Calculated properties

- YInO3 (yttrium indium oxide) [P6_3cm], lead replacing indium, 1-in-6 replacement: PBEsol ΔE_sub 2.33 eV
- LiNbO3-type zinc metastannate, niobium replacing zinc, 1-in-8 replacement: r²SCAN+rVV10 ΔE_sub 0.87 eV